DFT results

| Compound | Symmetry | System | Theory | Remark | Result |
|---|---|---|---|---|---|
| InGaZnO4 in non-crystalline form | - | reaction Zn-O + NH3 → Zn-NH2 + H-O of one molecule with one Zn-O bond, at one 1.97 Å bond picked for a low transition state, with the attacked Zn bonded to 5 O, and the leaving O to 2 Zn, 1 Ga and 1 In at angles of 91°, 104° and 148° to the bond | transition-state theory on r2SCAN+rVV10 | not checked against measurements; a learned potential made the glass; other bonds change too; the search is unsure in glasses with a metal; includes the molecule's move from another atom, where it may react more easily; the attacked bond doesn't fully break; a higher saddle may lie on the way; no tunnelling or back reaction | common logarithm of the rate constant in s⁻¹ at T = 400 °C, given a molecule neighboring the bond 8.8; common logarithm of the rate constant in s⁻¹ at T = 900 °C, given a molecule neighboring the bond 10.8 |
| Ni-decorated Σ11 (332)[1-10] STGB of FCC Cu | - | substituted for Cu, areal solute concentration 0.83 atoms/nm² | PBEsol + Landauer transport | the same calculation in r2SCAN missed its lab check on pure metals' clean boundaries; the solute hardly binds there; the solute's site lies off the boundary plane; may not be converged | RA_doped − RA_clean 0.013 fΩ m²; RA product 0.195 fΩ m²; average probability of electron reflection 18.0 %; area-normalised Landauer conductance, G/A 0.9210 ×10¹⁵ S/m² |
| TiSi(210) slab with one Sb atom substituted at the Ti site 3.1 Å below its Si/Ti-terminated surface | - | unit-cell axes b < c < a | BEEF-vdW on rescaled rev-vdW-DF2 geometries | the same calculation in rev-vdW-DF2 missed its lab check on pure metals | substitution energy E_sub with SbH3 gas minus 3/2 H2 as the Sb reservoir and solid Ti as the Ti reservoir 2.93 eV; energy of segregation from the corresponding site 5.1 Å deep to this site (negative if favorable) -0.74 eV |
| (111) surface of CdF2 | - | reaction Cd* + F* + HNMe2(g) → Cd(NMe2)* + HF(g) at a top Cd atom (originally bonded to 7 F), 1.50 nm² slab cell | rev-vdW-DF2//r2SCAN+rVV10 | not checked against measurements; a state may be metastable | reaction energy for uptake of the ligand 0.87 eV |
| α-cristobalite SiO2(101) with 4.9 NH2 per nm² | - | etch step (*O)3Si(NH2) + HCl(g) → (*O)2SiCl(NH2) + *OH (HCl breaking the Si-O back bond), 1.63 nm² cell | r2SCAN+rVV10 | the surface is metastable, as it has a lower form; so low a frequency is only rough | lower limit of the transition-state imaginary vibrational frequency 65 cm⁻¹ |
| amorphous ternary oxide containing gallium and zinc in a mole ratio of 1 to 1 | - | Zn atom (neighbours O at 1.90, 1.97 and 2.05 Å; H at 1.65 Å; nearest metal Zn at 2.99 Å; 1.65 Å from the defect) at interstitial H (charge -1; as H on metal; nearest metals Zn at 1.6 Å, Zn at 1.8 Å, Ga at 2.8 Å, Zn at 2.9 Å and Zn at 2.9 Å) | LAK on r2SCAN geometries | such values missed their lab check; a learned potential made the glass; usually not the lowest form at this charge | C_Q(⁶⁷Zn) 15.1 MHz; electric-field-gradient (EFG) asymmetry η 0.59 |
| reaction 2 Ni(iPr-amd)2(g) + 4 [Al(CH3)2Cl]2(g) → Ni2Al3(s) + 4 Al(iPr-amd)Cl2(g) + Al(CH3)3(g) + 13 CH3(g) | - | iPr-amd: N,N'-diisopropylacetamidinate | ωB97M-V with measured sublimation enthalpies and rev-vdW-DF2's formation energy of the solid | this method missed its lab check | enthalpy of reaction at 298 K 16.16 eV |
| (2×1) O overlayer of 0.5 ML coverage on Mo(110), O in threefold hollows | - | one impact of a neutral 25 eV Ar atom, 0° incidence, targeted 0.1 Å from the highest atom, which is O, passing 0.10 Å from O 1.1 Å over the top and 1.65 Å from Mo level with the top, 0 K slab | r2SCAN+rVV10 on r2SCAN geometries | not checked against measurements; one trajectory, not a mean | energy of the relaxed post-impact slab and all outgoing species at rest, relative to the initial slab plus the isolated projectile 0.45 eV |
| polar orthorhombic (Pca21) HfO2 with Al on 12.5% of the cation sites and W on 6.25% of the cation sites | - | mechanically free, single Hf26Al4W2O64 SQS, monodomain, long axis as 1, polarization as 3, sign of P taken from the fluorite reference | DFT-PBEsol | not checked against measurements | elastic modulus C44 72 GPa; elastic modulus C55 45 GPa; elastic modulus C66 94 GPa |
| a single Co adatom on two layers of pseudomorphic Pt on Ru(0001) | - | - | DFT-PBEsol | not checked against measurements; the adatom is metastable, as it's lower once it enters or rearranges the surface; the added element's arrangement is assumed | adatom migration barrier for hopping in the most favourable direction 0.221 eV |
| amorphous Si3N4 surface terminated with 4.3 NH2 and 4.3 NH per nm² | - | etch step (*N)SiF3 + HF(g) → *NH + SiF4(g) (HF breaking the last Si-N back bond, with a neighbouring group of the surface as the proton's relay; once the site has reacted with 2 HF), at the silicon atom originally bound to fluorine at 1.57, 1.58 and 1.59 Å and to nitrogen at 1.68 Å, with the 1.68 Å bond being cleaved, 1.16 nm² slab model | r2SCAN+rVV10 | one patch of a glass that a learned potential made; one site of one small amorphous model; the reference surface relaxed to a lower form; the surface is metastable, as it has a lower form | slab HOMO energy vs. vacuum before the reaction step -5.09 eV; vacuum-referenced lowest unoccupied eigenvalue of the slab prior to the step -0.93 eV |
| monoclinic hafnia | P2_1/c, no. 14 | C–Mg complex (C_{O}–Mg_{Hf}), charge +1, spin 1/2, on the O site with 3 Hf at a mean 2.08 Å, about C1 symmetry, nucleus: Hf with 7 O at 2.01 to 2.27 Å and 1 C at 2.66 Å, 2.66 Å from the atom with the most spin | DD-PBE0 on HSE06 geometries | - | N↑ − N↓ in the atom's Voronoi cell 0.006 electrons |
| shorted metal-ferroelectric-metal structure of Pca2_1 Hf0.5Zr0.5O2(001) with Ta-terminated TaN(111) as top and bottom electrodes | - | 8 cation layers thick, ordered alloy, rock-salt TaN strained to match the film, abrupt interfaces, single domain, polarization referenced to cubic fluorite, 1/2 extra N per outermost cation at the top interface, polarization pointing toward that interface | TASK on r2SCAN+rVV10 geometries | not checked against measurements; an electrode reconstructed; the film became distorted at an interface | normal component of the electric field within the film (negative if directed against the polarisation) -0.1 MV/cm |
| isolated Zn(ads) at step B (triangular microfacet) of Au(111) | - | - | r2SCAN+rVV10 | this method missed its lab check on metal adatoms | adatom adsorption energy at the lower step edge, referenced to the isolated atom (negative if bound) -2.100 eV |
| the product complex of the gas-phase ligand exchange W(CH3)Cl4 + Al(CH3)3 → W(CH3)2Cl3 + Al(CH3)2Cl | - | doublet | ωB97X-D3(BJ) | - | entropy change from the isolated reactants at 298 K and 1 bar -197.8 J/(mol K); r(Cl–Al) for the extra bond linking the two reactants 2.30 Å; Cl–Al Mayer BO (additional inter-reactant bond) 0.63; sum of Hirshfeld atomic charges Σq over the fragment from reactant 1 0.01 e; net spin population on the first reactant fragment 1.00 |
| SiCl on the Si-precovered (14.5 atoms nm⁻²), Si-terminated tetragonal WSi2(112) surface | - | slab cell with a surface area of 1.24 nm² | r2SCAN+rVV10//rev-vdW-DF2 | the same calculation in rev-vdW-DF2 missed its lab check on clean surfaces; the surface itself rearranges; the layer rearranges into a lower form than its reference; the search may have missed a lower arrangement of the layer | formation energy referenced to gas-phase SiH4, HCl and H2 -1.62 eV; weakening of adsorption relative to the clean surface (positive if weaker) -0.46 eV |